1. wurtzite gallium mononitride, B–N defect pair (B<sub>Ga</sub>–N<sub>i</sub>), charge +1, Cs symmetry, local vibrational mode: the 8th highest of 8, in a phonon gap: r2SCAN meta-GGA (remark: its lab check passed, but had no case like this) wave number within the harmonic approximation 389 cm⁻¹, harmonic wavenumber after ¹⁴N → ¹⁵N isotopic substitution at the defect N atom 385 cm⁻¹, harmonic vibrational frequency with the defect's ¹¹B replaced by ¹⁰B 390 cm⁻¹, harmonic wavenumber ν̃ with one nitrogen-14 atom 1.27 Å from the defect's nitrogen replaced by nitrogen-15 386 cm⁻¹